Simulation summary

We ran r2SCAN+rVV10 on Th2AsI2 (space group P-3m1) and found that its real part ε_1 of the complex permittivity for 633 nm light is 2.0 and its ε_2 at 633 nm is 8.7.
When Sc₂Mg₂Fe (space group I4/mmm) is calculated with DFT (r2SCAN), the real part ε_1 of the complex permittivity for 633 nm light is -8.1 and the ε_2 at 633 nm is 20.